Computed values

At the r2SCAN meta-GGA level, HfZr3O8 (space group I-42m) shows a Frohlich binding (hole) of 259 meV and a Frohlich binding (electron) of 173 meV. According to r2SCAN meta-GGA, HfZrO4 (space group Cmmm) has a Frohlich binding (hole) of 278 meV and a Frohlich binding (electron) of 218 meV. According to r2SCAN meta-GGA, Cd4Te3Se (space group Pmm2, no. 25) has a Frohlich binding (hole) of 15 meV and a Frohlich binding (electron) of 7 meV. At the r2SCAN meta-GGA level, GaAl3O6 (space group R-3, no. 148) shows a Frohlich binding (hole) of 490 meV and a Frohlich binding (electron) of 155 meV. According to r2SCAN meta-GGA, orthorhombic CaZrO3 (space group Pnma) has a Frohlich binding (hole) of 275 meV and a Frohlich binding (electron) of 205 meV. According to r2SCAN meta-GGA, PtIn6Ga2O8 (space group Fm-3m, no. 225) has a Frohlich binding (hole) of 194 meV and a Frohlich binding (electron) of 27 meV. According to r2SCAN meta-GGA, zircon-type scandium phosphate has a Frohlich binding (hole) of 358 meV and a Frohlich binding (electron) of 516 meV. According to r2SCAN meta-GGA, BaSi7P10 (space group P1, no. 1) has a Frohlich binding (hole) of 22 meV and a Frohlich binding (electron) of 11 meV.